First-principles data

cobalt monocarbide (CoC) in R-3m / r²SCAN+rVV10 / density 5.71 g/cm³ / energy above competing phases 197 meV/atom / cohesive energy 6.15 eV/atom / states at Fermi level 0.22 per eV per atom
Bi<sub>2</sub>ZnAgNi in Cm / r²SCAN+rVV10 / density 10.36 g/cm³ / energy above competing phases 83 meV/atom / cohesive energy 2.99 eV/atom / states at Fermi level 0.40 per eV per atom
NiFe<sub>3</sub>Y<sub>6</sub> in R-3m / r2SCAN / density 4.95 g/cm³ / energy above competing phases 144 meV/atom / cohesive energy 4.28 eV/atom / states at Fermi level 0.97 per eV per atom
Cu<sub>5</sub>YO<sub>4</sub> in P2/c / r2SCAN / volume 13 Å³/atom
MgMn3CoNi3 in R-3m / r2SCAN / largest atomic moment 3.55 μB / magnetisation 1.65 T / size of the spin polarisation at Fermi level 99 % / lead of parallel spins over the best other order 113 meV per magnetic atom
indium(III) selenide (In<sub>2</sub>Se<sub>3</sub>) in Cm / r²SCAN+rVV10 / density 5.96 g/cm³ / energy above competing phases 7 meV/atom / cohesive energy 3.35 eV/atom; vs measured: In2Se3 (hexagonal): density = 5.8 g/cm³ (298 K); In2Se3 (phase not stated): cohesive energy = 3.05 eV per atom (heats of formation)
Al<sub>2</sub>Ga<sub>3</sub>N<sub>5</sub> in P6<sub>3</sub>mc / r2SCAN / volume 11 Å³/atom
Mn<sub>3</sub>Ti<sub>3</sub>GeSi<sub>2</sub> in Pnma / r2SCAN / shear modulus 93 GPa / Young's modulus 223 GPa
NaPb2BiTeSe3 in Pmmm / a learned potential, on a structure that the potential relaxed and DFT didn't / volume by a learned potential, on a structure that it relaxed and DFT didn't 28.11 Å³ per atom / formation energy by a learned potential, on a structure that it relaxed and DFT didn't -0.529 eV per atom / energy above rivals by a learned potential, on a structure that it relaxed and DFT didn't 65 meV per atom
Zr<sub>3</sub>AlN<sub>5</sub> in C2/m / r2SCAN / volume 13 Å³/atom
HfCuCsS<sub>3</sub> in Pnma / r2SCAN / energy of formation -1.5 eV/atom
Hg<sub>2</sub>La in P6<sub>3</sub>/mmc, (10-12)-oriented surface / r2SCAN / surface energy 0.8 J/m2
Nb<sub>11</sub>FeO<sub>12</sub> in I4/mmm, double counting: fixed, bands: r2scan, kelvin: 600 / r²SCAN+DMFT at 600 K with a fixed double counting, paramagnetic / paramagnet's gap by DMFT 0.0 eV / paramagnet's largest lasting local moment along one axis by DMFT 1.97 μB / largest instantaneous local moment along one axis by DMFT 2.35 μB
CrRh3O6 in P21/c / r²SCAN+U / volume 10 Å³/atom
TmFeRh2(110) slab in Fm-3m, No. 225 / r2SCAN / work function 3.9 eV
Cu3WSe5 in P-3 / PET-MAD, harmonic, on a structure that the potential relaxed and DFT didn't / lowest optical phonon at Γ (negative if imaginary) by a learned potential -8 cm⁻¹ / highest phonon at Γ without the LO shift by a learned potential 310 cm⁻¹ / lowest phonon among the waves that double the cell (negative if imaginary) by a learned potential -7 cm⁻¹ / most imaginary phonon (negative, or 0 if there is none) by a learned potential -8 cm⁻¹ / top of the phonon spectrum by a learned potential 310 cm⁻¹
VNb<sub>16</sub>TiCr<sub>2</sub>O<sub>14</sub> in P4/mmm, (001)-oriented surface, no spin / PBEsol / surface energy 1.3 J/m2
V<sub>6</sub>Sr<sub>5</sub>O<sub>18</sub> in C2/m / r2SCAN / bulk modulus 176 GPa
Ni<sub>2</sub>La<sub>2</sub>Te<sub>5</sub> in C2 / r²SCAN+rVV10 (remark: the magnetic order is undecided) / net moment 0.0 μB/atom
CoSbO2(PO4) in I41/amd / r²SCAN+U+rVV10 / energy of formation -1.8 eV/atom
BiMnLi<sub>3</sub>Te in R-3m / r²SCAN+rVV10 / shear modulus 21 GPa / Young's modulus 52 GPa
GaMg<sub>2</sub>CuS<sub>4</sub> in I-42m / r2SCAN / density 3.13 g/cm³ / energy above competing phases 38 meV/atom / cohesive energy 3.90 eV/atom
Os<sub>3</sub>Ce<sub>4</sub> in C2/m / r2SCAN / net moment 0.0 μB/atom
GaZrAg<sub>2</sub> in Cmcm / r2SCAN / density 8.50 g/cm³ / energy above competing phases 104 meV/atom / cohesive energy 3.83 eV/atom / states at Fermi level 0.54 per eV per atom